HSE06@PBE run on In4N3Cl3, nanosheet finished: theoretical band gap = 2.0 eV
SevenNet-0 (machine-learned potential) run on Ru8SiGe3 [P-6m2] (remark: without LO-TO splitting) finished: highest zone-center phonon = 307 cm⁻¹
PET-MAD-S 1.6 (machine-learned potential) run on tetragonal V2Se8I [I422, No. 97] finished: elastic constant C44 = 2.36 GPa
DFT-r2SCAN run on CdBr2, nanosheet, constrained to the CdCl2 lattice finished: ionization energy = 7.4 eV